[r2SCAN meta-GGA] Hf2Mn3Si in C2/m: elastic constant (C11) = 228 GPa, elastic constant (C12) = 44.4 GPa, elastic constant (C13) = 42.5 GPa, elastic constant (C22) = 276 GPa, elastic constant (C23) = 22.3 GPa, elastic constant (C33) = 275 GPa
[r2SCAN+U shifted to the HSE06 gap] trigonal ErCrTeO6 in #163: refractive index at 589 nm (across c) = 2.00, refractive index at 589 nm (along c) = 1.91
[r2SCAN meta-GGA] orthorhombic Ba2RhAu in #38: energy of formation = -0.47 eV per atom
[r2SCAN meta-GGA] monoclinic Ba2Ni2Al in #15: resistivity times mean free path along worst axis = 53.6 ×10⁻¹⁶ Ω m²
[r2SCAN meta-GGA] LaPdGa2Ge in Imm2: interband ε2 (0.5 eV) = 6.4, interband ε2 (0.75 eV) = 33, interband ε2 (1 eV) = 41, interband ε2 (1.25 eV) = 39, interband ε2 (1.5 eV) = 28, interband ε2 (2 eV) = 23
[r2SCAN meta-GGA] tetragonal Pd2Al3 in #139: wavelength (dip in reflectance) = 730 nm, reflectance (dip in reflectance) = 47 %
[r2SCAN meta-GGA] Sr2Ca7 in P-62m: nearest neighbours (Ca–Ca) = 3.85 Å, nearest neighbours (Sr–Ca) = 3.85 Å
[r2SCAN+rVV10] rhombohedral Bi3As in #160: bulk modulus = 39 GPa